Computed values

InGaSe2 (P3m1), sheet, 3 layers | DFT-LDA | calculated band gap 0.75 eV
TiCrSb2 (P-3m1) | DFT (PBEsol) | unit-cell parameter a 4.044 Å | unit-cell parameter c 5.729 Å | mass per unit volume 7.027 g/cm³ | ⟨d_NN⟩ 2.713 Å | shortest interatomic distance 2.686 Å
CrO3 (Ama2) | SCAN | calculated widest band gap in the vicinity of the Fermi level 2.192 eV | calculated occupied-unoccupied gap 2.192 eV [measured: optical gap 2.0 eV (crystalline)]
CdInGaO4 (Imma) | DFT (PBE) | polycrystalline shear modulus in the Voigt-Reuss-Hill approximation 49.61 GPa | modulus of elasticity (Hill average) 132.8 GPa | E_mix (ref. CdIn2O4 and CdGa2O4, both Fd-3m) 16.88 meV/atom
Sn2S2SeTe (P3m1) | vdW-DF-C09 | D(E) averaged from about 0.4 eV below to about 0.4 eV above E_F 0.282 states/eV per atom
ordered SnS1.5Se0.5 (Imm2), Te substitutional on Se (Te_Se), 1-in-4 replacement | DFT (PBE) | substitution energy 0.56 eV
(110)-oriented vacancy-ordered double perovskite cesium hexachlorostannate surface, film thickness 14.6 Å | DFT (PBEsol) | surface energy 0.10 J/m2
Al2CS (R3m), N substitutional on C (N_C), -2% biaxial strain in the (0001) plane (indexed on the ordered cell), 1 in 7 | DFT (PBE) | calculated widest band gap in the vicinity of the Fermi level 1.012 eV | calculated occupied-unoccupied gap 0.000 eV
(001)-oriented Cd2P3I surface (C2/c), film thickness 7.4 Å | revPBE (remark: doubtful: it includes the strain energy of another functional's geometry) | surface energy 0.54 J/m2
rock-salt rubidium fluoride | DFT-LDA | average electron effective mass 0.44 m_e
SrAl2Si2 (P-3m1), neutral Al-on-Si antisite, 30-atom cell | DFT (PBEsol) | D(E) averaged from about 0.4 eV below to about 0.4 eV above E_F 0.222 states/eV per atom
ordered PtGe0.5Si0.5 (Pmma) | rev-vdW-DF2 (remark: doubtful: it includes the strain energy of another functional's geometry) | formation enthalpy -0.47 eV per atom